Crystal & Space group & System & Method & Magnetic moment [Bohr magnetons per atom] \\
\hline
RbCrI$_{3}$ & No. 12 & (100) surface plane, 20.4 Å film & HSE12 & 0.80 \\
Zn2VO4 & C2/m & (100) surface, 15.2 Å film & optB88-vdW & 0.14 \\